An In atom (neighbours O at 2.12, 2.12, 2.21 and 2.24 Å; nearest metal In at 3.13 Å; 2.05 Å from the defect) at an O vacancy (charge +1; the missing O was bonded to 3 In; nearest metals In at 1.9 Å, In at 2.1 Å, In at 2.7 Å, Zn at 3.0 Å and Zn at 3.3 Å) in non-crystalline In-Zn oxide of metal composition In:Zn = 1:1 was studied in r²SCAN (remark: a learned potential made the glass; this form is never the stable one in HSE06), where its s-orbital spin population in the atom's PAW sphere equals 0.041 electrons, its p-orbital spin population in the atom's PAW sphere equals 0.051 electrons and its local d spin magnetization in the PAW sphere equals 0.010 electrons.
Within transition-state theory on rev-vdW-DF2//r2SCAN+rVV10, the reaction [C2H3O2]* + WCl5 → Cl* + [C2H3O2]WCl4 at a full inhibitor layer of acetic acid (bound by AcOH + OH* → C2H3O2* + H2O; 3.4 per nm²), less one molecule per cell, on amorphous SiO$_2$ with 4.1 OH per 100 Å² of surface (1.45 nm² cell, gas at 10 Pa) (remark: not checked against measurements; an unconfirmed saddle; one patch of a glass that a learned potential made; the slab has a lower form; with estimated vibrations) is found to have a base-10 logarithm of the unimolecular rate constant from the adsorbed state in s⁻¹ at 400 °C of 0.1.
the reaction Ni(dmap)2* + H* → Ni(dmap)* + Hdmap* on Ni/Si-terminated NiSi(111) (Hdmap: 1-dimethylamino-2-propanol, dmap: 1-dimethylamino-2-propoxide) was studied in rev-vdW-DF2 (remark: this method missed its lab check; the saddle is only one stage's, and another may be higher; DFT didn't follow the whole path), where its barrier height from the separately adsorbed reactants equals 1.04 eV.
the surface reaction SiCH2CHCH2* → CH2CHCH2* + Si* on the Si-terminated NiSi2(111) surface was studied in rev-vdW-DF2 (remark: this method missed its lab check), where its activation energy from the adsorbed reactant equals 0.80 eV.